GeSb2SeTe3 (R3m), -2.25% uniaxial strain along [11-20] by optB88-vdW → computed minimum direct band gap 0.208 eV
β-MgCl₂ (P3̄m1) by PBE+rVV10L → computed minimum direct band gap 5.442 eV [measured: MgCl2 (R-3m): band gap 9.2 eV]